DFT results

Calculations on Fe substituting for Pt (next to 3 Ca, 3 In, 1 La and 4 Pt) in CaLaPt4In2 in P-6m2 (1 in 16) with r2SCAN meta-GGA yield a density of states within about 0.4 eV of the Fermi level of 0.465 states/eV per atom, a spin polarisation near the Fermi level of -11.99 % and a largest spin moment on one atom of 3.030 μB.
With DFT (PBEsol), we obtain for a neutral La_{Au} center in LaAuGa2 in R-3m (32-atom cell) a density of states within about 0.4 eV of the Fermi level of 0.469 states/eV per atom.
With DFT (PBEsol), we obtain for a Pb_{Al} center (4-fold site) in Sr2Pt4Al3Si in C222 (1 in 9) a density of states within about 0.4 eV of the Fermi level of 0.464 states/eV per atom.
With HISS, we obtain for a neutral Ru_{Hf} center (13-fold site) in Hf6RuIn2 in P-62m (27-atom cell) a density of states within about 0.4 eV of the Fermi level of 0.592 states/eV per atom.
With r²SCAN+rVV10, we obtain for a neutral Mn_{Ta} center in Mg4Ta3MnN8 in R-3m (32-atom cell) a density of states within about 0.4 eV of the Fermi level of 0.251 states/eV per atom, a spin polarisation near the Fermi level of 48.07 %, a net spin moment of the cell of 12.06 μB and a largest spin moment on one atom of 3.947 μB.
With DFT-LDA, we obtain for a Si_{In} center (site 1 of 2) in Sc12In3Sn in P4/mmm (1 in 6) (remark: doubtful: the average over energy may be far from the value at the Fermi level itself, and can even change the other way) a density of states within about 0.4 eV of the Fermi level of 1.478 states/eV per atom.
Calculations on a neutral V_{Mo} center (site 1 of 3) in TiMo3Se5Te3 in P1 (24-atom cell) with MS-PBEl yield a density of states within about 0.4 eV of the Fermi level of 0.630 states/eV per atom.
Calculations on a Bi_{Mo} center in MoReSn2S8 in P-6m2 (1 in 4) with rVV10 yield a density of states within about 0.4 eV of the Fermi level of 0.302 states/eV per atom.
Calculations on a Br_{B} center (3-fold site) in Ti3B4 in Immm (12.5% Br) with OFR2 yield a density of states within about 0.4 eV of the Fermi level of 0.319 states/eV per atom.
With r2SCAN meta-GGA, we obtain for a neutral Nb-on-Ta antisite (site 1 of 3) in Ta5NbMo6 in Immm (24-atom cell) a density of states within about 0.4 eV of the Fermi level of 0.731 states/eV per atom.
With r2SCAN meta-GGA, we obtain for a Cu_{Ag} center in AgGa6Sn in P4/mmm (1 in 4) a density of states within about 0.4 eV of the Fermi level of 0.348 states/eV per atom.
Calculations on a neutral V_{Pd} center (6-fold site) in Y3Pd4Ga4 in C2/m (33-atom cell) with HSE06 hybrid DFT (remark: doubtful: the average over energy may be far from the value at the Fermi level itself, and can even change the other way) yield a density of states within about 0.4 eV of the Fermi level of 0.454 states/eV per atom.